PBE run on In4AlGa3P6As2 in Pm, (001) biaxial strain, ε_∥ = -2.4%, ε_⊥ = 0 finished: mean NN distance = 2.434 Å, minimum distance from Ga to its nearest neighbors = 2.359 Å, maximum distance from Ga to its first-shell neighbors = 2.421 Å
PBE run on magnesium vanadium oxide MgV2O4 in Imma, +3% shear deformation between [100] and [001] finished: mean NN distance = 1.940 Å, minimum distance from V to its nearest neighbors = 1.876 Å, maximum distance from V to its first-shell neighbors = 2.061 Å
LDA run on SnTe (tin telluride), 2D sheet finished: mean NN distance = 2.884 Å, thickness t measured between outermost atomic centres = 3.141 Å, lattice parameter a = 4.433 Å, lattice parameter b = 4.437 Å, mean Te-site bond distance (CN = 5) = 3.094 Å
PBEsol run on Ruddlesden–Popper bilayer strontium ruthenate in I4/mmm, under uniaxial strain of -4.5% in the [110] direction, other dimensions fixed finished: mean NN distance = 2.068 Å, minimum distance from O to its nearest neighbors = 1.908 Å, maximum distance from O to its first-shell neighbors = 2.009 Å
PBEsol run on hafnium platinum silicide HfPtSi in Pnma, in the TiPtSi lattice finished: mean NN distance = 2.478 Å, mean Hf-site bond distance (CN = 15) = 2.937 Å
PBEsol run on InGaAsBi in Cm, in the InGaAsSb lattice finished: mean NN distance = 2.552 Å, mean Bi-site bond distance (CN = 4) = 2.757 Å
PBEsol run on ErNiBi intermetallic in F-43m, in the ScNiBi lattice finished: mean NN distance = 2.670 Å, mean Er-site bond distance (CN = 4) = 2.670 Å
PBE run on TaCo2Ag in Fm-3m, on the lattice of TaRu2Ag finished: mean NN distance = 2.730 Å, mean Co-site bond distance (CN = 8) = 2.730 Å
PBE run on Ag5CuGaSn intermetallic in Pmm2, under uniaxial strain of +1.5% in the [100] direction, other dimensions fixed finished: mean NN distance = 2.858 Å, minimum distance from Ga to its nearest neighbors = 2.836 Å, maximum distance from Ga to its first-shell neighbors = 2.982 Å
PBE run on platinum nickel silicide PtNi3Si4 in Pm, +2.25% shear deformation between [100] and [010] finished: mean NN distance = 2.320 Å, minimum distance from Ni to its nearest neighbors = 2.263 Å, maximum distance from Ni to its first-shell neighbors = 2.804 Å
PBEsol run on gallium aluminum phosphide Ga3AlP4 in Amm2, (001) biaxial strain, ε_∥ = +1.5%, ε_⊥ = 0 finished: mean NN distance = 2.380 Å, minimum distance from Al to its nearest neighbors = 2.381 Å, maximum distance from Al to its first-shell neighbors = 2.384 Å
PBE run on BaCaHf2O6 in P4/mmm, on the lattice of BaSrHf2O6 finished: mean NN distance = 2.248 Å, mean Ca-site bond distance (CN = 12) = 2.916 Å
rev-vdW-DF2 run on tungsten molybdenum telluride WMo3Te8 in Pmm2, (010) biaxial strain, ε_∥ = +1.6%, ε_⊥ = 0 finished: mean NN distance = 2.744 Å, minimum distance from Mo to its nearest neighbors = 2.743 Å, maximum distance from Mo to its first-shell neighbors = 2.746 Å
PBEsol run on tungsten molybdenum nitride WMoN2 in P-6m2, +1.2% shear deformation between [1-100] and [0001] finished: mean NN distance = 2.150 Å, minimum distance from N to its nearest neighbors = 2.145 Å, maximum distance from N to its first-shell neighbors = 2.193 Å
PBEsol run on WSSe, sheet, +0.8% biaxial strain in its plane finished: mean NN distance = 2.449 Å, thickness t measured between outermost atomic centres = 3.224 Å, minimum distance from S to its nearest neighbors = 2.410 Å, maximum distance from S to its first-shell neighbors = 2.410 Å
PBE run on zinc mercury telluride Zn5HgTe6 in P3m1, in the Cd5HgTe6 lattice finished: mean NN distance = 2.846 Å, mean Zn-site bond distance (CN = 4) = 2.853 Å
PBE run on In2Sb2STe5, sheet, on the lattice of Bi2Sb2STe5 finished: mean NN distance = 2.849 Å, thickness t measured between outermost atomic centres = 7.316 Å, mean In-site bond distance (CN = 6) = 3.120 Å
PBEsol run on lithium manganese oxide LiMn2O3 in C2/c, (100) biaxial strain, ε_∥ = +3%, ε_⊥ = 0 (remark: not the ground state) finished: mean NN distance = 2.028 Å, minimum distance from Li to its nearest neighbors = 2.147 Å, maximum distance from Li to its first-shell neighbors = 2.220 Å
PBE run on PbGe3O8 in Cmmm, in the PbSn3O8 lattice finished: mean NN distance = 2.038 Å, mean Ge-site bond distance (CN = 6) = 2.066 Å
PBEsol run on ScTiCo4 in F-43m, on the lattice of ScZrCo4 finished: mean NN distance = 2.529 Å, mean Ti-site bond distance (CN = 16) = 2.836 Å
PBEsol run on RbH (rubidium hydride) in Fm-3m, in the CsH lattice finished: mean NN distance = 3.130 Å, mean Rb-site bond distance (CN = 6) = 3.130 Å
r2SCAN run on RbAu5 intermetallic in P6/mmm, +5.4% shear deformation between [1-100] and [11-20] finished: mean NN distance = 2.872 Å, minimum distance from Au to its nearest neighbors = 2.777 Å, maximum distance from Au to its first-shell neighbors = 2.991 Å
PBEsol run on LaYO3 in P3m1, +1.5% uniaxial strain along [0001], other dimensions held finished: mean NN distance = 2.314 Å, minimum distance from La to its nearest neighbors = 2.332 Å, maximum distance from La to its first-shell neighbors = 2.596 Å
PBEsol run on Mg3Hg3Se2Te4 in P3m1, in the Cd3Hg3Se2Te4 lattice finished: mean NN distance = 2.736 Å, mean Mg-site bond distance (CN = 4) = 2.725 Å